Computed values

## Si–Ge bond cleavage in SiH(GeH$_{3}$)$_{2}$-GeH$_{3}$ (a cluster model of SiGe) by OH⁻ in aqueous solution, 3 extra explicit H2O, [etchant] = 1 M, associative pathway
ωB97M-V/SMD//B3LYP-D4 results
remark: this method missed its lab check
ΔG$_{RC}$ relative to isolated reactants (T = 25 °C): 33.1 kJ mol⁻¹
first transition-state free energy referenced to the reactants at infinite separation (silicon–oxygen bond formation, 25 °C): 54.6 kJ mol⁻¹
Gibbs energy change from the separated reactants to the first intermediate (adduct) at 25 °C: 28.7 kJ mol⁻¹
free energy of intermediate 2, with the bond cleaved and a new group on the centre, relative to the isolated reactants at 25 °C: 23.2 kJ mol⁻¹
G$_{rel}$ of the 3rd TS (H transfer, T = 25 °C, zero at separated reactants): 29.4 kJ mol⁻¹
ΔG$_{PC}$ relative to isolated reactants (T = 25 °C): -43.7 kJ mol⁻¹

## a-InGaZnO$_{4}$ at a low density of 4.75 g/cm³, O atom (neighbours Ga at 1.84 Å (which has 4 O), Zn at 2.02 Å (4 O), In at 2.09 Å (6 O)), defect-free quenched configuration #3, spectral broadening 1 eV, measured ZnO peak used as the energy calibration standard
LAK with a full core hole on r²SCAN geometries results
remark: such values missed their lab check; a learned potential made the glass
oxygen K-edge XAS onset (0.25 Mb cross-section threshold): 531.65 eV
centre of gravity of the oxygen K-edge X-ray absorption spectrum over 528–548 eV: 538.68 eV
O K-edge XANES peak energy (peak 1 of 4): 533.0 eV
photon energy of O K-edge absorption peak 2 of 4: 535.7 eV
O K-edge XAS peak energy E$_{peak}$ (3rd of 4): 540.6 eV
X-ray absorption peak energy E$_{p}$ (O K edge, 4th of 4 peaks): 544.8 eV

## NH$_{3}$ adsorbed on the Ru(10-11) surface
r²SCAN+rVV10//rev-vdW-DF2 results
remark: the same calculation in rev-vdW-DF2 missed its lab check
adsorption energy E$_{ads}$ (negative = bound): -1.32 eV

## monoclinic HfO2 in P21/c, Mn on Hf's site, charge +2, spin 5/2, about C1 symmetry, nucleus: O with 3 Hf at 2.05 to 2.12 Å, 5.23 Å from the atom with the most spin
r²SCAN on HSE06 geometries results
remark: in a test radical the isotropic part was over 25% off the all-electron value
¹⁷O Fermi contact term: -3.63 MHz
b(¹⁷O) in A∥ = a + 2b: -3.60 MHz